HSE06+SOC predicts that p-type carriers in Ba$_3$Y$_2$O$_6$ [I4/mmm, No. 139] has a thermopower S with 1e+18 carriers/cm³ at 600 K of 690 uV/K, a thermopower S with 1e+19 carriers/cm³ at 600 K of 492 uV/K, a thermopower S with 1e+20 carriers/cm³ at 600 K of 300 uV/K and a thermopower S with 1e+21 carriers/cm³ at 600 K of 155 uV/K.
r2SCAN+SOC predicts that electron transport in Cd$_3$Se$_2$S [Cc, No. 9] has a thermopower S with 1e+18 carriers/cm³ at 600 K of -314 uV/K, a thermopower S with 1e+19 carriers/cm³ at 600 K of -139 uV/K and a thermopower S with 1e+20 carriers/cm³ at 600 K of -44 uV/K.